Calculations on MoCrAsP3 (space group Cm) with PET-OMat-S (machine-learned potential) yield a Hill shear modulus of 94.51 GPa, a VRH Young's modulus of 231.5 GPa, a max. Γ phonon freq. (computed cell) of 412.5 cm⁻¹, an E_mix (ref. MoCrAs4 and MoCrP4, both Cm) of 32.21 meV atom⁻¹, a Poisson's ratio νH in the Hill approximation of 0.225 and a longitudinal acoustic velocity (polycrystalline average) of 6.632 km s⁻¹.
With HSEsol+SOC, we obtain for the (1 0 0) surface plane of RbMgSb (space group #129) (21.8 Å film) an electron affinity χ of 2.29 eV.
Calculations on a slab cut parallel to the (100) plane of lanthanum cobalt oxyphosphide (about 10 Å thick) with PBEsol yield an a of 3.896 angstrom, a b of 8.336 angstrom, an average nearest-neighbour interatomic distance of 2.200 angstrom and a distance between the outermost atomic planes of 8.187 angstrom.
With r²SCAN, we obtain for neutral antisite silicon on the germanium sublattice in HfGe2Si3N8 (space group #166) (28-atom cell) a calculated largest spacing between adjacent energy levels near the Fermi level of 1.649 eV and a calculated HOMO-LUMO gap of 1.649 eV.
Calculations on Cl substituting for O (2-fold site) in K3YV2O8 (space group P-3m1) (12.5% Cl) with r²SCAN yield an a of 5.937 angstrom, a cell parameter along the c axis of 8.179 angstrom, an average distance from the dopant site to its nearest neighbor of 2.245 angstrom and a relative change in volume per atom of 9.218 %.
Calculations on the (110) surface of La2PdNiCu (space group P21/m) (14.1 Å film) with r²SCAN yield an average DOS within approximately ±0.2 eV of the Fermi level of 0.700 states/eV per atom.
With HSE06, we obtain for Li2Ga2SeTe3 (space group #5) an atomic volume of 28.2 Å³/atom.
Calculations on the (1 1 0) surface plane of BaTiS4 (space group #15) (12.7 Å film) with optB86b-vdW (remark: doubtful: it includes the strain energy of another functional's geometry) yield a specific surface energy of 0.39 J m-2.